Task: estimate the hybrid DFT (HSE06) result for YPt2NiB (space group P4/mmm).
Answer: volume 14.9 Å³ per atom

Task: estimate the PET-MAD-S 1.6 (machine-learned potential) result for GaAl2PAs2 (space group Imm2).
Answer: volume 22.0 Å³ per atom

Task: estimate the SG4 result for stannite CZGeSe (space group I-42m) (-3.6% [100] uniaxial strain).
Answer: energy relative to the unstrained cell 3.974 meV/atom and uniaxial stress, positive in tension -1.557 GPa

Q: What does r²SCANh give for tetragonal TiSi4C5 (space group I-4) (ε_biax = +1.2% in the (001) plane)?
A: The theoretical band gap is 2.81 eV.

Q: What does DFT (r2SCAN) give for WC-type ZrSe (space group P-6m2)?
A: The density is 7.023 g/cm³, the mean distance to the nearest neighbour is 2.749 Å, the lattice constant a is 3.580 Å, the lattice constant c is 3.626 Å and the mean distance from the Zr site to its 6 nearest neighbours is 2.749 Å.

Q: What does DFT-PBEsol give for SrPdIn (space group P-6m2) (remark: without LO-TO splitting)?
A: The top optical phonon is 173 cm⁻¹.

Task: estimate the GW (G0W0 from PBEsol) result for monoclinic aluminum orthoniobate (space group P2/c) ((100) in-plane biaxial strain of +2%, no out-of-plane cell relaxation).
Answer: theoretical band gap 4.82 eV

Q: What does DFT (r2SCAN) give for Be2CuAlTe4 (space group I-42m) (at 1.5 GPa)?
A: The volume is 24.4 Å³ per atom.

Task: estimate the rev-vdW-DF2+SOC result for cubic K2NbRuO6 (space group Fm-3m).
Answer: theoretical band gap 0.00 eV

Q: What does HSE06+D3 give for NS (space group P21/c) (remark: doubtful: a label or description may not fit the structure that was computed)?
A: The lowest optical phonon at the zone centre (negative if imaginary) is 62.22 cm⁻¹.

Q: What does hybrid DFT (HSE06) give for RbCoSe2 (space group I-4m2)?
A: The theoretical band gap is 0.00 eV.

Q: What does MACE-MPA-0 (machine-learned potential) give for CsInS2 (space group I-4m2)?
A: The lowest optical phonon at the zone centre (negative if imaginary) is 50.11 cm⁻¹.